Relaxed structures from a DFT study of Sb on As's site at the As core of the perfect 60° dislocation in GaAs (F-43m)

They can include metastable forms and reference structures, such as a clean host or a free molecule. Learned potentials proposed many of the starting structures, and made any amorphous part.

The defect in the dipole's cell (As287Ga288Sb), relaxed in r2SCAN:
576
Lattice="18.9511 -19.7375 -0.8986 22.6495 19.7375 0.508 0 0 16.0337" pbc="T T T"
As 24.832 -0.431 -0.209
As 23.022 -3.707 0.032
Ga 18.369 -2.88 0.036
Ga 25.326 -2.868 0.031
As 16.131 -3.757 0.117
As 20.646 -16.86 0.193
Ga 23.028 -16.027 0.186
As 23.19 -13.558 0.227
Ga 25.554 -12.765 0.246
As 25.606 -10.274 0.234
Ga 20.929 -9.452 0.222
As 20.877 -6.991 0.172
As 27.956 -6.918 0.217
Ga 16.277 -6.203 0.235
Ga 23.183 -6.171 0.152
As 30.333 -3.434 0.196
Ga 16.124 -16.038 0.254
As 16.279 -13.586 0.315
Ga 18.581 -12.739 0.256
As 18.624 -10.283 0.263
Ga 27.951 -9.437 0.281
Ga 30.297 -5.99 0.28
Ga 11.665 -3.239 0.338
Ga 14.081 -9.51 0.386
As 14.032 -7.095 0.393
As 11.785 -10.288 0.493
Ga 32.869 -2.737 0.492
Ga 9.462 -6.39 0.592
As 40.416 -0.437 0.647
As 7.149 -7.061 0.699
As 9.432 -4.004 0.698
As 33.493 -0.317 0.732
Ga 35.901 0.448 0.682
As 36.46 2.868 0.827
Ga 5.162 -2.856 0.852
Ga 34.445 7.043 0.948
As 5.699 -0.429 1.048
Ga 1.189 0.442 1.022
Ga 32.14 3.97 1
As 32.133 6.358 1.05
Ga 8.112 0.393 1.077
As 8.835 2.777 1.125
As 29.904 3.112 1.138
Ga 29.81 10.271 1.148
Ga 27.564 7.075 1.234
As 27.518 9.492 1.246
Ga 11.381 3.506 1.33
As 11.319 6.037 1.277
Ga 13.665 6.942 1.346
As 13.659 9.458 1.287
Ga 22.977 10.287 1.346
Ga 25.328 13.592 1.326
Ga 25.453 3.747 1.416
As 18.42 6.168 1.42
As 25.317 6.19 1.351
Ga 20.725 6.994 1.409
As 20.674 9.453 1.376
Ga 16.005 10.282 1.355
As 23.025 12.742 1.371
As 16.06 12.768 1.356
Ga 18.421 13.562 1.393
As 25.494 16.045 1.401
As 16.289 2.857 1.5
As 23.221 2.863 1.516
Ga 18.589 3.705 1.514
As 18.612 16.025 1.45
Ga 20.986 16.865 1.452
As 14.523 -0.501 1.704
Ga 16.756 0.414 1.74
As 21.401 -0.438 1.798
As 28.275 -0.356 1.783
Ga 23.648 0.427 1.761
Ga 21.813 -2.881 2.015
As 19.539 -3.72 2.058
As 26.606 -3.655 2.079
Ga 14.95 -2.941 2.087
Ga 28.949 -2.768 2.131
Ga 30.268 0.908 2.068
As 17.199 -16.886 2.244
Ga 19.535 -16.02 2.204
Ga 22.04 -12.731 2.231
As 22.093 -10.265 2.228
Ga 24.423 -9.45 2.228
As 17.429 -7.014 2.239
As 24.389 -6.974 2.172
Ga 19.708 -6.175 2.174
Ga 26.716 -6.136 2.198
As 19.71 -13.561 2.252
Ga 15.188 -12.742 2.339
As 29.116 -10.308 2.308
Ga 17.488 -9.461 2.276
As 31.472 -6.883 2.315
As 15.209 -10.312 2.374
Ga 12.878 -6.279 2.399
As 12.761 -3.858 2.385
Ga 10.642 -9.52 2.521
Ga 33.849 -6.118 2.456
As 34.005 -3.634 2.503
As 10.613 -7.119 2.574
Ga 36.439 -2.86 2.56
Ga 6.075 -6.208 2.731
As 36.953 -0.43 2.673
Ga 39.332 0.422 2.654
As 6.159 -3.774 2.826
Ga 8.465 -3.099 2.759
Ga 32.569 0.733 2.782
Ga 35.464 3.791 2.852
As 35.541 6.213 2.931
As 9.088 -0.736 3.017
As 2.251 -0.412 3.022
Ga 4.63 0.439 3.048
As 33.174 3.087 2.973
As 5.204 2.867 3.089
Ga 7.654 3.633 3.131
Ga 31 7.117 3.078
As 30.967 9.518 3.131
Ga 28.765 3.908 3.161
As 7.759 6.122 3.161
As 28.722 6.314 3.22
Ga 10.135 6.906 3.26
As 24.115 9.46 3.342
Ga 12.486 10.326 3.271
Ga 26.396 10.309 3.267
As 26.424 12.744 3.311
As 12.689 2.729 3.364
As 26.604 2.916 3.426
As 14.888 6.136 3.374
As 21.89 6.166 3.418
Ga 17.216 6.977 3.41
Ga 24.168 7.012 3.361
As 17.181 9.452 3.368
Ga 19.51 10.269 3.381
As 19.567 12.733 3.394
Ga 21.896 13.566 3.384
As 22.085 16.023 3.445
Ga 24.419 16.891 3.42
As 19.783 2.864 3.546
Ga 15.013 3.654 3.458
Ga 22.054 3.711 3.505
Ga 13.19 0.272 3.559
Ga 27.054 0.502 3.74
As 17.937 -0.44 3.785
As 24.838 -0.431 3.808
Ga 20.192 0.419 3.756
As 23.026 -3.708 4.047
Ga 18.348 -2.881 4.035
Ga 25.33 -2.868 4.043
As 16.104 -3.745 4.12
As 20.64 -16.859 4.198
Ga 23.021 -16.018 4.194
As 23.188 -13.552 4.234
As 25.606 -10.269 4.243
Ga 20.931 -9.453 4.234
As 20.879 -6.992 4.186
As 27.957 -6.918 4.228
Ga 16.27 -6.191 4.239
Ga 23.185 -6.172 4.164
As 30.334 -3.434 4.205
Ga 16.126 -16.042 4.265
As 16.281 -13.589 4.328
Ga 25.551 -12.758 4.259
Ga 18.582 -12.741 4.267
As 18.627 -10.284 4.276
Ga 27.951 -9.437 4.294
Ga 30.297 -5.99 4.29
Ga 14.073 -9.487 4.385
As 14.016 -7.064 4.389
Ga 11.643 -3.028 4.41
As 11.146 -0.652 4.378
As 11.786 -10.285 4.506
Ga 32.869 -2.737 4.502
Ga 9.473 -6.372 4.608
As 40.394 -0.439 4.646
As 7.16 -7.049 4.714
As 9.466 -3.988 4.725
As 33.495 -0.317 4.742
Ga 35.904 0.448 4.692
As 36.461 2.869 4.836
Ga 5.16 -2.857 4.856
As 5.704 -0.441 5.037
Ga 8.146 0.321 5.006
Ga 1.153 0.446 5.018
Ga 32.142 3.972 5.009
Ga 34.447 7.046 4.957
As 8.823 2.741 5.131
As 29.907 3.112 5.148
As 32.135 6.36 5.059
Ga 27.566 7.078 5.242
Ga 29.816 10.282 5.158
Ga 11.352 3.459 5.314
As 11.315 6.008 5.281
As 13.655 9.448 5.295
As 27.524 9.498 5.255
Ga 25.327 13.589 5.332
Ga 25.452 3.746 5.425
As 18.41 6.157 5.428
As 25.318 6.191 5.361
Ga 13.652 6.927 5.354
Ga 20.716 6.987 5.417
As 20.669 9.447 5.385
Ga 15.999 10.274 5.363
Ga 22.973 10.283 5.354
As 23.023 12.739 5.378
As 16.056 12.761 5.364
Ga 18.415 13.557 5.4
As 25.493 16.04 5.404
As 16.263 2.841 5.506
As 23.219 2.863 5.526
Ga 18.565 3.693 5.521
As 18.605 16.021 5.456
Ga 20.977 16.861 5.456
As 14.465 -0.524 5.661
Ga 16.698 0.396 5.733
As 21.374 -0.438 5.802
As 28.282 -0.356 5.793
Ga 23.63 0.425 5.767
Ga 21.8 -2.88 6.019
As 19.523 -3.715 6.061
As 26.61 -3.655 6.089
Ga 14.932 -2.926 6.11
Ga 28.952 -2.769 6.141
Ga 30.273 0.91 6.08
Ga 19.537 -16.023 6.214
Ga 22.042 -12.734 6.243
As 22.096 -10.268 6.239
Ga 24.425 -9.452 6.24
As 17.42 -7.006 6.246
As 24.392 -6.976 6.182
Ga 19.7 -6.17 6.18
Ga 26.717 -6.135 6.208
As 17.202 -16.892 6.252
As 19.712 -13.564 6.262
Ga 15.185 -12.733 6.343
As 29.117 -10.322 6.317
Ga 17.485 -9.455 6.284
As 31.471 -6.888 6.324
As 15.203 -10.298 6.374
Ga 12.869 -6.267 6.406
As 12.747 -3.853 6.396
Ga 10.64 -9.516 6.533
Ga 33.847 -6.122 6.464
As 34.005 -3.637 6.511
As 10.61 -7.118 6.59
Ga 36.439 -2.863 6.569
Ga 6.068 -6.206 6.742
As 36.956 -0.433 6.683
Ga 39.336 0.417 6.667
As 6.146 -3.777 6.834
Ga 8.45 -3.093 6.77
Ga 32.574 0.735 6.792
Ga 35.467 3.793 6.861
As 35.542 6.215 6.941
As 9.006 -0.723 7.047
As 2.212 -0.417 7.005
Ga 4.574 0.446 7.001
As 33.176 3.089 6.982
As 5.195 2.862 7.087
Ga 7.649 3.618 7.134
Ga 31 7.119 7.086
As 30.966 9.52 7.141
Ga 28.765 3.908 7.169
As 7.756 6.113 7.163
As 28.722 6.315 7.229
Ga 10.135 6.883 7.266
As 24.111 9.457 7.35
Ga 12.483 10.318 7.279
Ga 26.392 10.307 7.275
As 26.42 12.741 7.32
As 12.667 2.705 7.361
As 26.604 2.916 7.434
As 14.878 6.123 7.381
As 21.885 6.161 7.426
Ga 17.205 6.967 7.419
Ga 24.163 7.009 7.368
As 17.176 9.444 7.376
Ga 19.504 10.263 7.388
As 19.562 12.728 7.401
Ga 21.89 13.561 7.39
As 22.076 16.018 7.448
Ga 24.407 16.885 7.418
Ga 13.141 0.24 7.543
Ga 14.987 3.637 7.466
Ga 22.044 3.706 7.513
As 19.77 2.86 7.551
Ga 27.052 0.501 7.743
As 17.893 -0.441 7.79
As 24.835 -0.431 7.808
Ga 20.157 0.414 7.762
Ga 18.334 -2.877 8.043
Ga 25.325 -2.869 8.048
As 16.093 -3.742 8.134
As 23.02 -3.707 8.05
As 20.642 -16.864 8.208
Ga 23.024 -16.03 8.202
As 23.191 -13.562 8.244
Ga 20.93 -9.452 8.24
As 20.877 -6.991 8.19
As 27.958 -6.921 8.235
Ga 23.183 -6.171 8.17
As 30.336 -3.435 8.214
Ga 16.128 -16.045 8.269
As 16.283 -13.593 8.326
Ga 25.555 -12.769 8.265
Ga 18.583 -12.741 8.274
As 18.626 -10.283 8.281
As 25.607 -10.276 8.252
Ga 27.952 -9.441 8.299
Ga 16.262 -6.186 8.25
Ga 30.297 -5.992 8.297
Ga 14.07 -9.483 8.39
As 14.01 -7.06 8.394
Ga 11.614 -3.019 8.412
As 11.085 -0.649 8.387
As 11.784 -10.283 8.517
Ga 32.871 -2.737 8.51
Ga 9.465 -6.359 8.62
As 7.155 -7.049 8.722
As 9.442 -3.981 8.743
As 40.405 -0.441 8.661
Ga 35.908 0.446 8.701
As 33.499 -0.318 8.751
As 36.463 2.867 8.843
Ga 5.132 -2.867 8.86
As 5.563 -0.44 9.001
Ga 7.946 0.264 9.006
Ga 1.171 0.44 9.032
Ga 32.142 3.972 9.018
Ga 34.446 7.048 8.967
As 8.781 2.691 9.124
As 32.134 6.361 9.067
As 29.906 3.112 9.155
Ga 27.564 7.078 9.25
Ga 29.813 10.283 9.166
Ga 11.32 3.404 9.318
As 11.31 5.976 9.291
As 13.652 9.439 9.303
As 27.521 9.497 9.263
Ga 25.317 13.584 9.339
Ga 25.451 3.746 9.431
As 18.405 6.15 9.436
As 25.317 6.19 9.367
Ga 13.642 6.914 9.361
Ga 20.711 6.982 9.425
As 20.665 9.442 9.392
Ga 15.995 10.269 9.371
Ga 22.969 10.279 9.361
As 23.015 12.734 9.385
As 16.055 12.758 9.372
Ga 18.414 13.555 9.408
As 25.471 16.032 9.408
As 16.251 2.833 9.513
As 23.218 2.862 9.53
Ga 18.555 3.685 9.53
As 18.606 16.019 9.465
Ga 20.979 16.86 9.465
As 14.394 -0.524 9.73
Ga 16.644 0.381 9.748
As 21.38 -0.438 9.793
As 28.278 -0.356 9.799
Ga 23.633 0.425 9.766
Ga 21.798 -2.881 10.024
As 19.522 -3.714 10.065
As 26.607 -3.656 10.094
Ga 14.922 -2.917 10.125
Ga 28.95 -2.769 10.147
Ga 30.271 0.908 10.084
Ga 19.538 -16.026 10.223
Ga 22.042 -12.736 10.249
As 22.094 -10.269 10.246
Ga 24.424 -9.454 10.245
As 24.39 -6.977 10.189
Ga 19.701 -6.169 10.185
Ga 26.716 -6.137 10.214
As 17.202 -16.888 10.263
As 19.712 -13.566 10.27
Ga 15.19 -12.747 10.343
As 29.118 -10.322 10.322
Ga 17.486 -9.456 10.29
As 17.422 -7.006 10.25
As 31.473 -6.887 10.331
As 15.212 -10.318 10.365
Ga 12.858 -6.271 10.41
As 12.738 -3.857 10.393
Ga 10.636 -9.513 10.544
Ga 33.849 -6.121 10.471
As 34.008 -3.636 10.52
As 10.599 -7.114 10.602
Ga 36.443 -2.862 10.578
Ga 6.066 -6.196 10.746
As 36.962 -0.432 10.694
Ga 39.344 0.418 10.68
As 6.153 -3.77 10.832
Ga 8.433 -2.98 10.758
Ga 32.572 0.733 10.798
As 9.083 -0.655 10.905
Ga 35.466 3.789 10.868
As 35.543 6.211 10.947
As 2.224 -0.418 11.034
Ga 4.591 0.435 11.044
As 33.175 3.086 10.989
As 5.199 2.855 11.101
Ga 7.66 3.606 11.126
Ga 30.998 7.118 11.094
As 30.963 9.518 11.148
Ga 28.764 3.907 11.176
As 7.759 6.104 11.174
As 28.72 6.314 11.236
Ga 10.135 6.884 11.262
Ga 12.484 10.32 11.283
Ga 26.392 10.31 11.283
As 26.419 12.743 11.325
As 12.672 2.657 11.384
As 26.602 2.916 11.441
As 14.878 6.118 11.387
As 21.888 6.164 11.432
Ga 17.206 6.967 11.426
Ga 24.165 7.011 11.375
As 17.176 9.444 11.383
As 24.112 9.458 11.357
Ga 19.505 10.264 11.396
As 19.562 12.729 11.409
Ga 21.89 13.562 11.399
Ga 24.407 16.885 11.431
Ga 14.982 3.629 11.475
Ga 22.049 3.709 11.518
As 22.076 16.019 11.46
As 19.778 2.862 11.555
Ga 27.049 0.501 11.75
As 17.929 -0.439 11.774
As 24.832 -0.431 11.813
Ga 13.233 0.202 11.768
Ga 20.184 0.416 11.755
As 16.097 -3.737 12.142
As 23.02 -3.707 12.056
Ga 18.341 -2.876 12.051
Ga 25.325 -2.869 12.055
As 20.644 -16.863 12.22
Ga 23.026 -16.03 12.21
Ga 20.929 -9.452 12.248
As 20.875 -6.991 12.197
As 27.957 -6.921 12.242
Ga 23.182 -6.171 12.177
As 30.335 -3.435 12.221
Ga 16.126 -16.04 12.28
As 16.28 -13.587 12.339
As 23.19 -13.561 12.253
Ga 25.554 -12.769 12.27
Ga 18.582 -12.742 12.281
As 18.625 -10.284 12.288
As 25.607 -10.276 12.259
Ga 27.951 -9.44 12.304
Ga 16.268 -6.186 12.255
Ga 30.297 -5.991 12.304
Ga 14.083 -9.522 12.38
As 14.034 -7.11 12.362
As 11.786 -10.292 12.519
Ga 11.669 -3.103 12.46
Ga 32.871 -2.737 12.518
Ga 9.455 -6.34 12.629
As 11.182 -0.738 12.641
As 7.15 -7.049 12.727
As 9.435 -3.952 12.717
As 40.413 -0.439 12.677
Ga 35.908 0.446 12.709
As 33.498 -0.317 12.758
Ga 5.144 -2.859 12.851
Ga 8.106 0.286 12.904
As 36.462 2.868 12.852
As 5.669 -0.444 13.026
Ga 32.14 3.969 13.025
Ga 34.445 7.041 12.972
Ga 1.183 0.44 13.056
As 8.821 2.715 13.141
As 32.132 6.356 13.074
As 29.904 3.111 13.162
Ga 29.811 10.282 13.173
Ga 11.346 3.46 13.297
As 11.32 6.008 13.297
Ga 27.564 7.078 13.258
As 13.657 9.452 13.31
As 27.52 9.496 13.27
Ga 25.322 13.589 13.345
Ga 25.452 3.746 13.439
As 18.418 6.168 13.443
As 25.317 6.19 13.375
Ga 13.658 6.933 13.363
Ga 20.722 6.993 13.431
As 20.671 9.452 13.4
Ga 16.003 10.277 13.378
Ga 22.974 10.285 13.368
As 23.02 12.74 13.393
As 16.059 12.764 13.38
Ga 18.419 13.56 13.417
As 25.481 16.039 13.418
As 16.286 2.845 13.516
As 23.219 2.863 13.538
Ga 18.579 3.705 13.533
As 18.611 16.023 13.476
Ga 20.985 16.863 13.478
As 14.594 -0.482 13.802
As 21.381 -0.436 13.806
As 28.276 -0.357 13.806
Ga 16.811 0.406 13.778
Ga 23.634 0.425 13.775
Ga 21.804 -2.879 14.033
As 19.528 -3.715 14.072
As 26.606 -3.656 14.102
Ga 30.269 0.907 14.09
Ga 19.537 -16.023 14.232
As 24.389 -6.977 14.196
Ga 19.702 -6.17 14.195
Ga 26.715 -6.136 14.222
Ga 14.954 -2.925 14.154
Ga 28.949 -2.77 14.155
As 17.201 -16.886 14.272
As 19.711 -13.563 14.278
Ga 22.041 -12.735 14.257
As 22.094 -10.268 14.253
As 29.118 -10.314 14.33
Ga 17.485 -9.46 14.297
Ga 24.423 -9.453 14.252
As 17.423 -7.011 14.257
As 31.473 -6.884 14.34
Ga 15.186 -12.737 14.358
As 15.204 -10.305 14.387
Ga 12.917 -6.398 14.4
As 12.828 -4.016 14.374
Ga 10.633 -9.524 14.544
Ga 33.85 -6.119 14.48
As 34.007 -3.635 14.529
As 10.612 -7.126 14.591
Ga 36.442 -2.86 14.587
As 36.96 -0.431 14.703
Ga 39.342 0.42 14.689
Ga 6.053 -6.223 14.754
As 6.107 -3.795 14.844
Ga 8.401 -3.121 14.77
Ga 32.569 0.733 14.805
Ga 35.464 3.79 14.876
As 2.267 -0.416 15.049
As 33.173 3.087 14.998
As 35.541 6.212 14.956
As 8.753 -0.697 15.054
Ga 4.654 0.434 15.052
As 5.209 2.862 15.111
Ga 7.657 3.615 15.126
Ga 30.997 7.112 15.102
Ga 28.763 3.905 15.185
As 7.761 6.111 15.182
As 28.718 6.311 15.244
As 30.961 9.512 15.154
Ga 10.135 6.896 15.271
Ga 12.486 10.324 15.293
Ga 26.389 10.302 15.291
As 26.408 12.735 15.335
Sb 11.311 -0.874 15.356
As 12.731 2.851 15.403
As 26.602 2.915 15.45
As 14.91 6.178 15.396
As 21.889 6.167 15.442
Ga 17.236 7.001 15.435
Ga 24.166 7.011 15.384
As 17.191 9.469 15.392
As 24.11 9.457 15.366
Ga 19.518 10.279 15.405
As 19.571 12.74 15.419
Ga 21.9 13.57 15.409
Ga 24.425 16.891 15.443
Ga 15.073 3.713 15.481
Ga 22.055 3.713 15.528
As 22.09 16.026 15.472
As 19.786 2.865 15.566
Ga 13.453 0.52 15.727
As 17.979 -0.44 15.828
Ga 20.22 0.424 15.792
Ga 27.05 0.5 15.759
